{"compound": "gas-phase reaction HN(CH3)2 + cyclo[OSiH2OSiH2] → CH3N(CH3)SiH2OSiH2OH", "system": "second reactant: a molecular model of a siloxane ring of two Si; surface modeled: silica", "method": "ωB97X-D3(BJ)", "H-N distance (broken bond, in the product) [Å]": 4.39, "H-N Mayer bond order (broken bond, in the product)": 0.00, "H-O distance (new bond in the product) [Å]": 0.96, "H-O Mayer bond order (new bond in the product)": 0.94, "Si-N distance (new bond in the product) [Å]": 1.70, "Si-N Mayer bond order (new bond in the product)": 1.19}
{"compound": "gas-phase reaction HN(CH3)2 + Si(OH)3(Si(OH)3) → SiH(OH)3 + Si(OH)3(N(CH3)2)", "system": "second reactant: a molecular model of an oxygen vacancy, which is an Si-Si bond; surface modeled: silica", "method": "ωB97X-D3(BJ)", "H-N distance (reacting bond in the first reactant) [Å]": 1.01, "H-N Mayer bond order (reacting bond in the first reactant)": 0.98, "Si-Si distance (reacting bond in the second reactant) [Å]": 2.32, "Si-Si Mayer bond order (reacting bond in the second reactant)": 0.88, "Hirshfeld charge on the Si at the reaction site in the second reactant [e]": 0.42}
{"compound": "transition state of the gas-phase reaction Si(CH3)3(N(CH3)2) + cyclo[NHSiH2NHSiH2] → Si(CH3)3(cyclo[NSiH2NHSiH2]) + HN(CH3)2", "system": "singlet path; second reactant: a molecular model of a silazane ring of two Si; surface modeled: silicon nitride", "method": "ωB97X-D3(BJ)", "H-N distance (forming bond) [Å]": 1.08, "H-N Mayer bond order (forming bond)": 0.74}
{"compound": "product complex of the gas-phase reaction Hf(N(CH3)2)4 + Si(NH2)4 → Hf(NHSi(NH2)3)(N(CH3)2)3 + HN(CH3)2", "system": "singlet; second reactant: a molecular model of an amino group; surface modeled: silicon nitride", "method": "ωB97X-D3(BJ)", "H-N distance (bond that the reaction forms) [Å]": 1.01, "H-N Mayer bond order (bond that the reaction forms)": 0.93}
{"compound": "gas-phase reaction MoOF4 + Si(NH2)(OSiH3)3 → Mo(NHSi(OSiH3)3)(OH)F4", "system": "second reactant: a molecular model of an amino group on oxide; surface modeled: silicon oxynitride", "method": "ωB97X-D3(BJ)", "H-N distance (broken bond, in the product) [Å]": 2.70, "H-N Mayer bond order (broken bond, in the product)": 0.00, "Mo-N distance (new bond in the product) [Å]": 1.94, "Mo-N Mayer bond order (new bond in the product)": 1.15, "H-O distance (new bond in the product) [Å]": 0.98, "H-O Mayer bond order (new bond in the product)": 0.90}
{"compound": "the transition state of the gas-phase addition MoO2Br2 + NH3 → Mo(NH2O)(OH)Br2", "system": "triplet path, step 2 of 2", "method": "ωB97X-D3(BJ)", "H-N distance (bond that the reaction breaks) [Å]": 1.15, "H-N Mayer bond order (bond that the reaction breaks)": 0.70, "H-O distance (bond that the reaction forms) [Å]": 1.39, "H-O Mayer bond order (bond that the reaction forms)": 0.30, "N-O distance (bond that the reaction forms) [Å]": 1.40, "N-O Mayer bond order (bond that the reaction forms)": 1.03}
{"compound": "gas-phase reaction HN(CH3)2 + cyclo[CH2SiH2CH2SiH2] → CH3N(CH3)SiH2CH2SiH2CH3", "system": "second reactant: a molecular model of a carbosilane ring of two Si; surface modeled: a low-k organosilicate", "method": "ωB97X-D3(BJ)", "H-N distance (reacting bond in the first reactant) [Å]": 1.01, "H-N Mayer bond order (reacting bond in the first reactant)": 0.98, "Si-C distance (reacting bond in the second reactant) [Å]": 1.89, "Si-C Mayer bond order (reacting bond in the second reactant)": 1.03, "Hirshfeld charge on the Si at the reaction site in the second reactant [e]": 0.34}
{"compound": "reactant complex of the gas-phase protolysis Ir(Me-amd)(CO)2 + N2H4 → Ir(NH2NH)(CO)2 + HMe-amd", "system": "singlet; HMe-amd: N,N'-dimethylacetamidine, Me-amd: N,N'-dimethylacetamidinate", "method": "ωB97X-D3(BJ)", "H-N distance (bond that the reaction forms) [Å]": 2.77, "H-N Mayer bond order (bond that the reaction forms)": 0.00}
{"compound": "transition state of the gas-phase reaction CoCp(CO) + SiH3NHSiH3 → CoH(N(SiH3)2)Cp(CO)", "system": "singlet path; second reactant: a molecular model of an imide bridge; surface modeled: silicon nitride", "method": "ωB97X-D3(BJ)", "H-N distance (breaking bond) [Å]": 1.51, "H-N Mayer bond order (breaking bond)": 0.20, "Co-H distance (forming bond) [Å]": 1.46, "Co-H Mayer bond order (forming bond)": 0.66, "Co-N distance (forming bond) [Å]": 1.95, "Co-N Mayer bond order (forming bond)": 0.60}
{"compound": "product complex of the gas-phase reaction Si(CH3)3(N(CH3)2) + HOSiH2OSiH2OH → Si(CH3)3(OSiH2OSiH2OH) + HN(CH3)2", "system": "singlet; second reactant: a molecular model of a pair of neighbouring silanols; surface modeled: silica", "method": "ωB97X-D3(BJ)", "H-N distance (bond that the reaction forms) [Å]": 1.02, "H-N Mayer bond order (bond that the reaction forms)": 0.95}
{"compound": "transition state of the gas-phase silylation Cu(iPr-amd) + SiH4 → Cu(SiH3) + HiPr-amd", "system": "singlet path; HiPr-amd: N,N'-diisopropylacetamidine, iPr-amd: N,N'-diisopropylacetamidinate", "method": "ωB97X-D3(BJ)", "H-N distance (forming bond) [Å]": 1.50, "H-N Mayer bond order (forming bond)": 0.22}
{"compound": "transition state of the gas-phase reaction MoOF4 + SiH3NHSiH3 → Mo(N(SiH3)2)(OH)F4", "system": "singlet path; second reactant: a molecular model of an imide bridge; surface modeled: silicon nitride", "method": "ωB97X-D3(BJ)", "H-N distance (breaking bond) [Å]": 1.49, "H-N Mayer bond order (breaking bond)": 0.22, "Mo-N distance (forming bond) [Å]": 2.13, "Mo-N Mayer bond order (forming bond)": 0.74, "H-O distance (forming bond) [Å]": 1.09, "H-O Mayer bond order (forming bond)": 0.66}
{"compound": "gas-phase reaction Ti(N(CH3)2)4 + Si(NH2)4 → Ti(NHSi(NH2)3)(N(CH3)2)3 + HN(CH3)2", "system": "second reactant: a molecular model of an amino group; surface modeled: silicon nitride", "method": "ωB97X-D3(BJ)", "H-N distance (new bond in the second product) [Å]": 1.01, "H-N Mayer bond order (new bond in the second product)": 0.98}
{"compound": "reactant complex of the gas-phase reaction Si(CH3)3(NHSi(CH3)3) + Si(OH)(NH2)3 → Si(CH3)3(OSi(NH2)3) + Si(CH3)3(NH2)", "system": "singlet; second reactant: a molecular model of a silanol on nitride; surface modeled: silicon nitride", "method": "ωB97X-D3(BJ)", "H-N distance (bond that the reaction forms) [Å]": 1.98, "H-N Mayer bond order (bond that the reaction forms)": 0.08}
{"compound": "the reactant complex of the gas-phase reaction HN(CH3)2 + cyclo[OSiH2OSiH2OSiH2] → CH3N(CH3)SiH2OSiH2OSiH2OH", "system": "singlet; second reactant: a molecular model of a siloxane ring of three Si; surface modeled: silica", "method": "ωB97X-D3(BJ)", "H-N distance (bond that the reaction breaks) [Å]": 1.02, "H-N Mayer bond order (bond that the reaction breaks)": 0.96, "Si-O distance (bond that the reaction breaks) [Å]": 1.67, "Si-O Mayer bond order (bond that the reaction breaks)": 1.00, "H-O distance (bond that the reaction forms) [Å]": 2.61, "H-O Mayer bond order (bond that the reaction forms)": 0.00}
{"compound": "reactant complex of the gas-phase reaction Si(CH3)2(N(CH3)2)2 + cyclo[NHSiH2NHSiH2] → Si(CH3)2(N(CH3)2)(cyclo[NSiH2NHSiH2]) + HN(CH3)2", "system": "singlet; second reactant: a molecular model of a silazane ring of two Si; surface modeled: silicon nitride", "method": "ωB97X-D3(BJ)", "H-N distance (bond that the reaction forms) [Å]": 2.35, "H-N Mayer bond order (bond that the reaction forms)": 0.00}